Simulation summary

KCd2Ge2As3 (space group R-3m) was studied in MACE-MPA-0 (machine-learned potential), where its wavenumber of the lowest-lying optical phonon at the Brillouin zone centre (negative if imaginary) equals 20.92 cm⁻¹. La2Ru4GeSb3 (space group P-4m2, tetragonal) (in the unit cell of La2Ni4GeSb3) was studied in mBEEF (remark: doubtful), where its density of states within about 0.2 eV of the Fermi energy equals 0.597 states/eV per atom. Within rev-vdW-DF2, NdS3 (space group Cmcm, orthorhombic) (under 2 GPa pressure) is found to have a density of states within about 0.2 eV of the Fermi energy of 0.700 states/eV per atom, a spin polarization around the Fermi energy of 75.20 % and a highest spin moment of any atom of 2.796 Bohr magnetons. Within GGA-PBEsol, TiAg6Al5 (space group Cmmm, orthorhombic) (biaxially strained by +1.5% in the (001) plane) is found to have a V/N of 16.2 Å^3/atom. Within LMBJ, AgHgSI (space group Pmma, orthorhombic) is found to have an average electron effective mass of 0.37 m_e. Re2AlGaSi2 (space group Pmma, orthorhombic) was studied in PET-OMAD-S (machine-learned potential), where its total energy with respect to the P4mm-ordered phase equals 7.760 meV per atom. spinel ZnGa2O4 (+0.8% uniaxial strain parallel to [001]) was studied in HSE (remark: doubtful), where its directionally averaged hole effective mass (harmonic mean) equals 1.484 m_e. Ni3AgInBi (space group P-6m2) was studied in PET-OMat-S (machine-learned potential), where its enthalpy of formation equals 0.28 eV per atom.